DFT results

crystal, symmetry, system, functional, result
tetragonal titanium(IV) oxide (TiO₂), #136, "rutile-type structure, in shear on (001) along [010], other stresses relaxed", r2SCAN meta-GGA, true shear stress (at 1.4% shear strain) 1.79 GPa
hexagonal SnAu, #194, "NiAs-type structure, in shear on (0001) along [1-100], other stresses relaxed", GGA-PBEsol, true shear stress (at 15.8% shear strain) 3.31 GPa; true shear stress (at 17.5% shear strain) 3.10 GPa
cubic gallium(III) antimonide (GaSb), #216, "under a constant hydrostatic pressure of 8 GPa, in shear on (111) along [11-2], other stresses relaxed, stress and strain counted from the hydrostatic state", r2SCAN meta-GGA, true shear stress (at 1.4% shear strain) 0.41 GPa; true shear stress (at 3.5% shear strain) 0.98 GPa; true shear stress (at 7% shear strain) 1.82 GPa; true shear stress (at 10.5% shear strain) 2.49 GPa; true shear stress (at 14% shear strain) 2.95 GPa; true shear stress (at 17.5% shear strain) 3.21 GPa